Computed values

Formula & Symmetry & Case & Functional & Remark & Result \\
\hline
the gas-phase dissociative ionization e⁻ + MgI(NH2) → MgI⁺ + NH2 + 2 e⁻ & - & - & PBE0-D3(BJ)//ωB97X-D3(BJ) & not checked against measurements & thermochemical threshold energy at 0 K 10.83 eV \\
amorphous SiO$_{2}$ surface bearing 4.1 OH groups per nm² & - & reaction O-H* + Ru(EtCp)2 → O-Ru(EtCp)* + EtCpH (Ru(EtCp)2 = bis(ethylcyclopentadienyl)ruthenium) at a full inhibitor layer of trimethoxy(phenyl)silane (bound by SiPh(OMe)3 + H* → SiC8H11O2* + CH4O; 2.1 per nm²), less one molecule per cell,, in-plane cell area 1.45 nm² & rev-vdW-DF2//r2SCAN+rVV10 & not checked against measurements; one patch of a glass that a learned potential made; the reference layer relaxed to a lower form; the slab has a lower form & transition-state energy (relative to the separated reactants) 0.98 eV; activation barrier (from the adsorbed state) 1.84 eV; reaction energy (from the separated reactants to the adsorbed products) 0.42 eV; reaction energy (from the separated reactants to the separated products) 2.08 eV \\
bcc W(110) slab with one Al adsorbate atom per surface supercell & - & slab supercell with a 114 Å² surface area per side & DFT (r2SCAN) & not checked against measurements & fraction of reflected electrons that keep their in-plane wavevector 0.74; fraction of electrons reflected into another band 0.18 \\
Cl substituting for Al at the RuAl(110)/Ta-terminated WC-type TaN(0001) coincidence interface & - & area per solute 1.51 nm², supercell with 6:10 surface cells, rotation angle 24.7°, in-plane strains in TaN of 1.6% and -0.5% & DFT (PBEsol) & the same calculation in r2SCAN missed its lab check; an idealized interface, with no sites tried inside the TaN; the conductor would break within itself first & Rice-Wang change in the work of separation per solute atom (negative if embrittling) (solute on the TaN fracture surface) -2.78 eV \\
amorphous HfO$_{2}$ bearing 6.7 OH groups per square nanometer & - & Cl atom (bonded to Hf; accepting an H bond from O; one of 3 alike) of intact adsorbed HfCl4, surface coverage 0.84 nm⁻² & r2SCAN on r2SCAN+rVV10 geometries & one small patch, and a learned potential made the glass & Bader charge of Cl (ground state) -0.67 e; Bader charge of Cl (with the core hole, counting its charge) 0.06 e; adsorbate's gain of Bader electrons with the core hole (which overstates the charge transfer) 0.16; range of the initial-state Cl 2p3/2 shifts over the like atoms (highest less lowest) 0.32 eV \\
wurtzite Al$_{0.83}$Sc$_{0.17}$N with 8.33% Y on the cation sublattice & - & 0 GPa, one Al$_{36}$Sc$_{8}$Y$_{4}$N$_{48}$ quasirandom supercell, spatially uniform +P to −P switching through P6_3/mmc & HSE06 on r2SCAN+rVV10 geometries & not checked against measurements & switching barrier 149.2 meV per formula unit \\
gas-phase dissociative electron attachment e⁻ + SiMe3(iBu) → SiMe3 + iBu⁻ & - & - & PBE0-D3(BJ)//ωB97X-D3(BJ) & not checked against measurements & thermochemical threshold energy at 0 K 3.67 eV \\
polar orthorhombic (Pca21) ZrO2 with Mg on 3.12% of the cation sites and Mo on 3.12% of the cation sites & - & stress-free, one quasi-random Zr30MgMoO64 cell & DFT (PBEsol) & not checked against measurements & mean optical permittivity 5.62 \\
bare Ru(0001) & - & inhibitor layer of 1-octanethiol (bound by OctSH → C8H17S* + ½ H2), 1.57 nm² cell & r2SCAN+rVV10 & this method missed its lab check on layers' densities and losses & reaction energy per added molecule (from 3.8 to 4.4 per nm²) -2.86 eV; reaction energy per added molecule (from 4.4 to 5.1 per nm²) -2.19 eV; reaction energy per added molecule (from 5.1 to 5.7 per nm²) -2.35 eV; reaction energy per added molecule (from 5.7 to 6.3 per nm²) 0.11 eV \\
Si0.5Ge0.5(100)-(2×1), with one Cl on each dimer atom & - & etch step (*Ge)SiCl3 + *Ge-Cl → *Ge-*Ge + SiCl4(g), where the two that stay were already bonded before the step (SiCl4 leaving, with a neighbour's Cl; once the site has reacted with 2 HCl), at the Si that starts bonded to Cl at 2.03, Cl at 2.03, Cl at 2.04 and Ge at 2.43 Å, whose 2.43 Å bond breaks, 1.22 nm² cell & HSE06-D3(BJ)//r2SCAN+rVV10 with a ωB97M-V cluster correction & not checked against measurements; includes the strain of a crowded layer; may include the relief of strain in an etched pit; one random arrangement of the alloy & reaction energy (to the adsorbed products, before desorption) 0.25 eV \\
Ti$_{3}$B$_{4}$ & Immm, orthorhombic & - & DFT (r2SCAN) & not checked against measurements & product ρλ of resistivity and mean free path (constant mean free path, along a) 8.61 ×10⁻¹⁶ Ω m²; product ρλ of resistivity and mean free path (constant mean free path, along b) 19.5 ×10⁻¹⁶ Ω m²; product ρλ of resistivity and mean free path (constant mean free path, along c) 21.3 ×10⁻¹⁶ Ω m²; product ρλ of resistivity and mean free path (constant mean free path, averaged over directions) 14.0 ×10⁻¹⁶ Ω m² \\
amorphous In-Ga-Zn oxide (In:Ga:Zn = 1:3:2) & - & Ga atom (bonded to 4 O at 1.77 to 1.89 Å), defect-free, quenched sample 5 & LAK on r2SCAN geometries & such values missed their lab check; a learned potential made the glass & quadrupole coupling C_Q of ⁷¹Ga -20.2 MHz \\
bare (111) face of copper & - & reaction Ru(EtCp)2 → C14H17Ru* + H* (by C-H scission; Ru(EtCp)2 = bis(ethylcyclopentadienyl)ruthenium) at a full inhibitor layer of butylphosphonic acid (bound by BuPO3H2 → PC4H10O3* + ½ H2; 5.4 per nm²), in-plane cell area 1.48 nm², pressure of the gas 10 Pa & transition-state theory on r2SCAN+rVV10 & not checked against measurements; a surface atom is drawn up, over an unknown barrier; from a constrained structure, not a true saddle; the final products' energy is unknown; with estimated vibrations & log10 of the net rate per site in s⁻¹, ignoring competing reactions (150 °C) -38.6; log10 of the net rate per site in s⁻¹, ignoring competing reactions (250 °C) -31.4; log10 of the net rate per site in s⁻¹, ignoring competing reactions (350 °C) -26.4 \\
neutral Sn atom interacting with a neutral Hg atom in vacuum & - & ΔE = E$_{pair}$ − ΣE_atom, lowest electronic state identified & scalar-relativistic ωB97M-V & not checked against measurements & interaction energy (1.5 Å apart) 39.79 eV; interaction energy (1.6 Å apart) 25.91 eV; interaction energy (1.8 Å apart) 10.81 eV; interaction energy (2 Å apart) 4.227 eV; interaction energy (2.2 Å apart) 1.371 eV; interaction energy (2.4 Å apart) 0.180 eV \\
copper interstitial in amorphous HfO$_{2}$ & - & defect charge -1, E$_{F}$ at mid-gap, mean over cells (lowest-energy site in each) & PBEsol on r2SCAN geometries & not checked against measurements; a learned potential made the glass; charge or spin leaves the guest in some cells; the glass settled further in some cells & solution energy (against bulk Cu) 3.02 eV; solution energy (against a free Cu atom) -1.05 eV \\
amorphous Al$_{2}$O$_{3}$ surface bearing 7.2 OH groups per nm² & - & MoO2Br2 adsorbed on a full inhibitor layer of acetic acid (bound by AcOH + OH* → C2H3O2* + H2O; 5.4 per nm²), in-plane cell area 1.11 nm², pressure of the gas 10 Pa & transition-state theory on optB88-vdW//r2SCAN+rVV10 & not checked against measurements; one patch of a glass that a learned potential made; the reference layer relaxed to a lower form; the slab has a lower form; with estimated vibrations & log10 of the equilibrium fractional coverage by the intact molecule, ignoring reactions (400 °C) -6.8 \\